1. La3ZnRhS7 (P6_3): r2SCAN meta-GGA bulk modulus 55 GPa
2. LiLaCl4 (I4_1/a), temperature: 300: Boltzmann equation in PET-MAD, on a structure that the potential relaxed and DFT didn't average phonon thermal conductivity at 300 K from Boltzmann transport with an ML potential 1.36 W/(m K), BTE-calculated κ_latt in the direction of easiest heat flow at 300 K (ML interatomic potential) 1.50 W/(m K), min. principal κL (300 K, BTE, MLIP) 1.28 W/(m K), κL,max/κL,min at 300 K (MLIP, BTE) 1.17, orientation-averaged phonon thermal conductivity at 300 K excluding phonon-isotope scattering (BTE with MLIP force constants) 1.37 W/(m K), mean frequency-normalised phonon linewidth at 300 K from MLIP-based Boltzmann transport 4.30 %
3. Ti5Sn2 (C2/m), (31-1) surface: DFT (PBEsol) surface energy σ 1.66 J/m²
4. CuIn2PS2 (I-4m2), temperature: 300: Boltzmann equation in the hybrid HSE06 HSE06-BTE ⟨κl⟩ at 300 K 8.39 W/(m K), smallest eigenvalue of κ_lat (HSE06, phonon BTE, T = 300 K) 7.30 W/(m K), κL anisotropy (max/min) at 300 K from the HSE06 phonon BTE 1.22, mean frequency-normalised phonon linewidth at 300 K from HSE06 Boltzmann transport 2.32 %, relative weight of the Wigner coherence term in κ_lat at 300 K (BTE with the HSE06 hybrid functional) 1.13 %